First-principles data

Formula & System & Functional & Remark & Result \\
\hline
α-cristobalite SiO2(101) with 4.9 single silanols per nm² & reaction O-HfCl3* + MeNH2 → O-HfCl2(NHMe)* + HCl (co-reactant's ligand exchange; following O-H* + HfCl4 → O-HfCl3* + HCl; the grafted Hf is bonded to one O and one OH of the surface), 1.63 nm² cell & HSE06-D3(BJ)//r²SCAN+rVV10 & not checked against measurements & adsorption energy before reaction (negative if bound) -1.33 eV; reaction energy (from the separated reactants to the separated products) 0.88 eV; reaction energy (from the separated reactants to the separated products, at the best site found) 0.77 eV; reaction energy (from the separated reactants to the adsorbed products, before desorption) 0.54 eV; desorption energy of the gaseous product 0.34 eV \\
clean Si(001)-2×1 & reaction GeH3Cl(g) → GeH3* + Cl* (dissociative adsorption; the two halves go to facing atoms of two dimer rows) at whichever two nearby dimer atoms give the lowest path (bare Si and bare Si), 2.36 nm² cell & HSE06-D3(BJ)//r²SCAN+rVV10 & not checked against measurements & adsorption energy before reaction (negative if bound) -0.78 eV; reaction energy (from the separated reactants to the product, at the best site found) -2.81 eV \\